Computed values

Within HSE06, orthorhombic La2CuInS5 in Pnma, orthorhombic is found to have a calculated least direct gap of 1.87 eV and a calculated band gap with spin-orbit coupling of 1.84 eV.